DFT results

amorphous In-Ga-Zn oxide (In:Ga:Zn = 2:3:1), O atom (bonded to 2 In, 1 Ga and 1 Zn; 2.88 Å from the defect) at interstitial H (charge -1; as a hydroxyl; nearest metals Zn at 2.2 Å, In at 2.4 Å, In at 2.6 Å, In at 2.8 Å and Ga at 3.3 Å)
functional: r2SCAN
remark: not checked against measurements; a learned potential made the glass; metals trap two of the electrons, and in HSE06 such forms are almost never as stable as charge +1; without the cell's charged background, about 0.2 eV higher per unit of positive charge; with the core hole its sign may differ
initial-state O 1s binding-energy shift (relative to its element's mean in the defect-free film): -0.09 eV
initial-state O 1s binding-energy shift (relative to the same atom without the defect): 0.01 eV

initially clean Mo(100) with 5.1 F atoms added per nm², recoil ejection of MoF from the surface, kick along the outward normal to the group MoF as a whole with ligands that it shared with its neighbours, which has 9 Mo-Mo and 1 F-Mo bonds to the surface and whose Mo lies 1.48 Å below the highest atom, 0.79 nm² cell at 0 K
functional: r2SCAN
remark: this method missed its lab check on differences between elements' cohesive energies; r2SCAN probably overstates the slab's magnetism
frozen-atom removal energy (to take neutral MoF far away with every atom frozen): 7.10 eV

reaction of Sn(CH3)(OH)2-OSn(OH)2CH3 with HF2⁻ in water breaking the Sn-O bond (cluster model of a tin-oxo resist), 3 added explicit waters, c(etchant) = 1 mol/L, via initial addition of the new group to the metal
functional: ωB97M-V/SMD//B3LYP-D4
remark: this method missed its lab check; the metal has fewer neighbors than in many solids, so may react far more easily than its film; the metal may hold too few waters; ωB97M-V's barriers on metals are below measured ones; forms with a further bridge, which can be much lower, were left out
Gibbs energy barrier at 25 °C (largest rise from the reactants or any minimum reached first): 26.7 kJ/mol
log10 of the Eyring rate per bond in s⁻¹ (25 °C, 1 mol/L of etchant): 8.1

4H-SiC (P63mc), W on Si's site, 4H polytype, quasi-cubic (k) Si site, charge +1, 1 unpaired electron
functional: PBEsol
remark: its small supercell probably lowers the symmetry; rough, as its electronic state depends on the k-points; the force constants are rough; sensitive to a small gap between the defect's levels
stretching force constant between W and C (the 2 nearest C): 16.7 eV/Å²
stretching force constant between W and C (the 3rd nearest C): 15.2 eV/Å²
stretching force constant between W and C (the 4th nearest C): 14.3 eV/Å²

cubic BAs, substitutional Ti impurity at the B site, net charge -1, 2 unpaired e⁻, Ti relaxes off-site to a V-Ti_i-like complex, 1E20 defects/cc, no scattering by free electrons or holes
functional: r2SCAN + T-matrix and Boltzmann transport
remark: this method missed its lab check on dopants that give free carriers; leaves out scattering by the defect's spin or reorientation
lattice thermal conductivity at 300 K (free paths limited by boundaries to 20 nm): 13.3 W/(m K)
lattice thermal conductivity at 300 K (free paths limited by boundaries to 100 nm): 24.9 W/(m K)
lattice thermal conductivity at 300 K (free paths limited by boundaries to 1000 nm): 40.2 W/(m K)

baddeleyite (ZrO2), interstitial C, overall spin moment 1 μB when the defect charge is -3, 0 μB when it is -4, metastable arrangement when it is -4
functional: HISS
remark: one charge is never the lowest (negative U); the same atoms are lower as another defect
mass-weighted displacement ΔQ between the charge states (-3/-4): 5.88 amu^½ Å
largest displacement of an atom between the charge states (-3/-4): 0.47 Å

hexagonal Re (No. 194), suspended (10-11)-oriented film, 0.42 nm in thickness,, 4 atomic layers thick, both Re surface layers 0.35 Å above the subsurface layer as cut, current in the [1-210] direction at 300 K
functional: PBEsol on rescaled r2SCAN geometries
remark: not checked against measurements
ballistic conductance per width (Fermi level shifted by -0.2 eV): 10.3 G₀/nm
ballistic conductance per width (Fermi level shifted by -0.1 eV): 9.07 G₀/nm
ballistic conductance per width (Fermi level shifted by +0.1 eV): 9.02 G₀/nm
ballistic conductance per width (Fermi level shifted by +0.2 eV): 9.98 G₀/nm

tetragonal Sn (No. 141), β-tin type, [001] shear on (110), remaining stresses relaxed to zero
functional: RPBE
remark: so low a stress is rough, and there may be a later peak
true shear stress (at 1.4% shear strain): 0.26 GPa
true shear stress (at 3.5% shear strain): 0.62 GPa
true shear stress (at 7% shear strain): 1.11 GPa

amorphous ternary oxide containing gallium and zinc in a mole ratio of 1 to 5, Zn atom (bonded to 4 O; 3.46 Å from the defect) at an O vacancy (charge +2; the missing O was bonded to 1 Ga and 3 Zn; nearest metals Zn at 2.3 Å, Zn at 2.4 Å, Zn at 2.5 Å, Ga at 3.1 Å and Zn at 3.4 Å)
functional: r2SCAN
remark: not checked against measurements; a learned potential made the glass; includes a lasting rearrangement of the glass; without the cell's charged background, about 0.2 eV higher per unit of positive charge; with the core hole its sign may differ
initial-state Zn 1s binding-energy shift (relative to its element's mean in the defect-free film): 0.16 eV
initial-state Zn 1s binding-energy shift (relative to the same atom without the defect): -0.12 eV

F-43m GaP host with cadmium incorporated at 1.56% of the gallium lattice positions (3.9×10²⁰ cm⁻³), neutral dopants in a periodic supercell, undoped r2SCAN lattice parameters, without SOC
functional: TASK on r2SCAN geometries
remark: not checked against measurements
Fermi level below the valence band edge (undoped host with as many holes in jellium): 0.145 eV

orthorhombic PdSi (No. 62), suspended (010)-oriented film, 1.21 nm in thickness,, conduction along [001] at 300 K, 7 atomic planes thick
functional: r2SCAN
remark: not checked against measurements
ballistic conductance per width (Fermi level shifted by -0.2 eV): 5.21 G₀/nm
ballistic conductance per width (Fermi level shifted by -0.1 eV): 6.06 G₀/nm
ballistic conductance per width (Fermi level shifted by +0.1 eV): 6.09 G₀/nm
ballistic conductance per width (Fermi level shifted by +0.2 eV): 6.06 G₀/nm

amorphous ternary oxide containing indium and gallium in a mole ratio of 2 to 1, In atom (bonded to 6 O; 2.54 Å from the defect) at interstitial H (charge +1; as a hydroxyl; nearest metals In at 2.5 Å, In at 2.5 Å, In at 2.6 Å, In at 2.9 Å and Ga at 3.0 Å)
functional: r2SCAN
remark: such values missed their lab check, which had only other elements; a learned potential made the glass
quadrupole coupling C_Q of ¹¹⁵In: -159 MHz
field-gradient asymmetry η: 0.62

amorphous In-Ga-Zn oxide (In:Ga:Zn = 2:1:2), O atom (bonded to 1 In, 1 Ga and 2 Zn; 3.94 Å from the defect) at interstitial H (charge -1; as a hydroxyl; nearest metals Zn at 2.5 Å, In at 2.7 Å, In at 2.8 Å, In at 3.0 Å and Zn at 3.1 Å)
functional: HSE06 on r2SCAN geometries
remark: such values missed their lab check; a learned potential made the glass; metals trap two of the electrons, and in HSE06 such forms are almost never as stable as charge +1; includes a lasting rearrangement of the glass
quadrupole coupling C_Q of ¹⁷O: 1.64 MHz

near-interface Si dangling bond with three O back-bonds at SiO2/Si(001), 3.1 Å into the amorphous SiO2 from interface 1, total charge 0, reaction: Si-H + H2O → Si-OH + H2
functional: HSE06 + transition-state theory with a kT/h prefactor
remark: one path at one site in one model; not checked against measurements
log10 of the zero-point-corrected forward rate per second (at 125 °C): -7.7
log10 of the zero-point-corrected forward rate per second (at 400 °C): 0.9
log10 of the zero-point-corrected reverse rate per second (at 125 °C): -18.2
log10 of the zero-point-corrected reverse rate per second (at 400 °C): -5.3

amorphous In-Ga-Zn oxide (In:Ga:Zn = 1:3:6), O atom (neighbours Ga at 1.82 Å (which has 4 O), Ga at 1.84 Å (4 O), Zn at 1.97 Å (4 O)), defect-free, quenched sample 6, 1 eV broadening, energy scale calibrated to ZnO's measured peak
functional: LAK with a full core hole on r2SCAN geometries
remark: such values missed their lab check; a learned potential made the glass
onset of the O K-edge absorption (where the cross-section reaches 0.25 Mb): 532.92 eV
centroid of the O K-edge absorption (over 528 to 548 eV): 538.62 eV
peak energy of the O K-edge absorption (1st of 2 peaks): 537.6 eV
peak energy of the O K-edge absorption (2nd of 2 peaks): 544.3 eV

trigonal Cu2Al3 (No. 164), vacancy–C complex (V_Al–C_i), Al vacancy at Wyckoff 1a
functional: RPBE
remark: not checked against measurements; a lower pair with a displaced host atom isn't counted; only metastable, as the same atoms are lower as a pair
formation energy relative to that of C's most stable site (extreme Cu-rich limit, where a native defect costs no energy): 1.60 eV
formation energy relative to that of C's most stable site (extreme Al-rich limit, where a native defect costs no energy): 2.10 eV
formation energy relative to that of C's most stable site (chemical potentials midway between their two extremes): 1.84 eV